Calculated properties

The (010) surface of monoclinic Ga2S3 in Cc (12.6 Å film) was studied in PET-OMAD-S (machine-learned potential), where its γ_surf equals 0.48 J/m².
Within PET-MAD-S 1.6 (machine-learned potential), a (100)-oriented surface of ZrGa2-type Al2Ti (3.9 Å thick film) is found to have a γ_surf of 1.83 J/m².
The (11-20) surface of Hg5Se2Te3 in R3m (9.0 Å film) was studied in GGA-PBEsol, where its γ_surf equals 0.15 J/m².
Within SevenNet-0+D3(BJ) (machine-learned potential), a (010)-oriented surface of BaSeS in #9 (9.9 Å thick film) is found to have a γ_surf of 0.63 J/m².
Within LDA, the (110) surface of Mn2IrGe in F-43m (6.2 Å film) (remark: doubtful: it includes the strain energy of another functional's geometry) is found to have a γ_surf of 2.37 J/m².
Within GGA-PBE, a (11-20)-oriented surface of rhombohedral lanthanum gallate in #167 (11.2 Å thick film) is found to have a γ_surf of 0.89 J/m².
Within PET-MAD-S 1.6 (machine-learned potential), a (101)-oriented surface of Ru2LaP2 in #139 (11.4 Å thick film) is found to have a γ_surf of 1.65 J/m².
A (11-20)-oriented surface of HfSiC2 in #160 (9.8 Å thick film) was studied in GGA-PBE (remark: doubtful: it includes the strain energy of another functional's geometry), where its γ_surf equals 1.33 J/m².
The (001) surface of Li9Bi2Sb in Immm (14.0 Å film) was studied in GGA-PBEsol, where its γ_surf equals 0.58 J/m².
Within PBE+D3, the (010) surface of Ga2Al3P2As3 in Cm (5.9 Å film) (remark: doubtful: it includes the strain energy of another functional's geometry) is found to have a γ_surf of 0.95 J/m².
The (100) surface of Nb2CN in C2/m (6.7 Å film) was studied in GGA-PBE, where its γ_surf equals 1.39 J/m².
Within GGA-PBEsol, a (001)-oriented surface of fcc lithium metal (19.4 Å thick film) is found to have a γ_surf of 0.51 J/m².
A (11-20)-oriented surface of CuLiS in #194 (5.8 Å thick film) was studied in GGA-PBE, where its γ_surf equals 0.51 J/m².
Within LDA, a (001)-oriented surface of cobalt monoboride in #62 (3.9 Å thick film) (remark: doubtful: it includes the strain energy of another functional's geometry) is found to have a γ_surf of 3.69 J/m².
Within GGA-PBE, the (10-10) surface of TaNbN2 in P-3m1 (10.1 Å film) is found to have a γ_surf of 1.55 J/m².
A (001)-oriented surface of zirconium titanate in #4 (5.1 Å thick film) was studied in r²SCAN, where its γ_surf equals 2.45 J/m².
A (11-20)-oriented surface of ZnMgSe2 in #160 (6.1 Å thick film) was studied in PET-OMAD-S (machine-learned potential), where its γ_surf equals 0.45 J/m².
The (100) surface of RhTe2 in Pnnm (13.5 Å film) was studied in GGA-PBE (remark: doubtful: it includes the strain energy of another functional's geometry), where its γ_surf equals 0.81 J/m².
A (100)-oriented surface of C38-type manganese aluminum germanide (5.8 Å thick film) was studied in SevenNet-0 (machine-learned potential), where its γ_surf equals 1.02 J/m².
Within GGA-PBE, a (110)-oriented surface of Al2CoRh in #123 (8.3 Å thick film) is found to have a γ_surf of 1.96 J/m².
A (100)-oriented surface of PbAu2Ca2 in #127 (11.9 Å thick film) was studied in GGA-PBEsol, where its γ_surf equals 0.89 J/m².
Within PET-OMat-S (machine-learned potential), a (010)-oriented surface of orthorhombic platinum silicide (7.3 Å thick film) is found to have a γ_surf of 1.39 J/m².
Within GGA-PBEsol, the (110) surface of HfPtSi in Pnma (10.0 Å film) is found to have a γ_surf of 2.42 J/m².
Within GGA-PBEsol, a (010)-oriented surface of WTiAsP in #44 (9.9 Å thick film) is found to have a γ_surf of 2.37 J/m².
A (11-20)-oriented surface of Ge3C in #156 (3.6 Å thick film) was studied in GGA-PBE (remark: doubtful: it includes the strain energy of another functional's geometry), where its γ_surf equals 0.37 J/m².
The (010) surface of LiBO2 in P21/c (6.6 Å film) was studied in PET-OMat-S (machine-learned potential), where its γ_surf equals 0.58 J/m².
The (101) surface of Zr2Fe in I4/mcm (8.3 Å film) was studied in GGA-PBEsol, where its γ_surf equals 2.03 J/m².
Within RPBE, the (111) surface of L12 TiZn3 in Pm-3m (17.8 Å film) (remark: doubtful: it includes the strain energy of another functional's geometry) is found to have a γ_surf of 1.56 J/m².
A (111)-oriented surface of In2Pt in #225 (7.5 Å thick film) was studied in GGA-PBE, where its γ_surf equals 0.70 J/m².
Within SevenNet-l3i5 (machine-learned potential), a (010)-oriented surface of CuBa2O3 in #71 (6.2 Å thick film) is found to have a γ_surf of 0.73 J/m².
The (100) surface of CoNi2Si6 in I4/mmm (5.7 Å film) was studied in r²SCAN (remark: doubtful: it includes the strain energy of another functional's geometry), where its γ_surf equals 1.73 J/m².
Experimentally, SiO2 (amorphous) has a mean surface energy of 0.259 J/m² (296 K, heat of solution). A (001)-oriented surface of low cristobalite (silicon dioxide) (15.5 Å thick film) was studied in MACE-MPA-0+D3(BJ) (machine-learned potential), where its γ_surf equals 2.08 J/m².